First-principles data

## OH-terminated amorphous SiO2 (4.1 OH nm⁻²), surface O atom (bonded to Si, and to Si of the adsorbate; 0.4 Å below the adsorbate-free surface's top heavy atom) beside the adsorbed product of the step O-H* + SiHMe(OEt)2 → O-SiHMe(OEt)* + EtOH, surface concentration Γ = 0.69 nm⁻²
PBEsol ΔSCF on r2SCAN+rVV10 geometries results
remark: its lab check passed, but had no case like this; one small patch, and a learned potential made the glass; the surface is metastable, as it has a lower form; the product may have lower forms
core-level O 1s binding energy (from the vacuum level of the adsorbate-free surface, calibrated to one measured line): 537.92 eV
core-level O 1s binding-energy shift (relative to the substrate's own line): -0.24 eV

## unfunctionalized (0001) face of hexagonal La2O3, surface O atom (bonded to 4 La; 0.7 Å below the adsorbate-free surface's top heavy atom) beside reacted SiHMe3 (split into C3H9Si (on O) and H (on La)), surface concentration Γ = 0.83 nm⁻²
r2SCAN ΔSCF on r2SCAN+rVV10 geometries results
remark: its lab check passed, but had no case like this; other products may be lower; a little less sure, as it converged slowly
core-level O 1s binding energy (from the vacuum level of the adsorbate-free surface, calibrated to one measured line): 533.12 eV